Calculations on 4H-SiC (P63mc) doped with magnesium to 1.3×10²¹ cm⁻³ (2.78% of the carbon sites) (periodic array of neutral dopants, site beside 4 Si (quasi-cubic), at the undoped r2SCAN lattice, lowest competing form, moved to the site beside 4 Si (hexagonal), site symmetry 1) with r2SCAN (remark: not checked against measurements) yield an energy relative to the preferred form with site symmetry 1 of 0.03 eV, an average Mg nearest-neighbor distance of 2.369 angstrom, a shortest distance from Mg to an atom in its first coordination shell of 2.233 angstrom, a maximum nearest-neighbor (NN) distance d_max of Mg of 2.440 angstrom, a displacement of the Mg atom from its ideal lattice site of 0.72 angstrom and a spin magnetic moment per dopant atom of 1.94 μ_B.